{"compound": "monoclinic ZrO2", "space_group": "P21/c", "system": "Cl on O's site next to Sc on Zr's site, charge -1, spin 1/2, on the O site with 3 Zr at a mean 2.09 Å, about C1 symmetry, nucleus: Zr with 7 O at 2.03 to 2.30 Å, 4.0 Å from the atom with the most spin", "method": "PBEsol on HSE06 geometries", "remark": "hardly checked against measurements for such a metal; much of the isotropic part may be the PAW potential's error; the isotropic part is numerically unsure by about 3 MHz; the orbital term is left out, and may be large; the isotropic part lacks core polarization", "isotropic hyperfine parameter a for zirconium-91 [MHz]": 5.06}
{"compound": "ordered Hf0.5Zr0.5O2", "space_group": "Pc", "system": "complex of an O interstitial and substitutional W on the Hf site, polar orthorhombic phase, Hf and Zr in alternate (001) planes, charge +1, spin 1/2, about C1 symmetry, nucleus: Zr with 8 O at 2.13 to 2.46 Å, 4.4 Å from the atom with the most spin", "method": "PBEsol on HSE06 geometries", "remark": "hardly checked against measurements for such a metal; this charge is never the stable one; the isotropic part is numerically unsure by about 3 MHz; the isotropic part lacks core polarization", "isotropic hyperfine parameter a for zirconium-91 [MHz]": 2.88}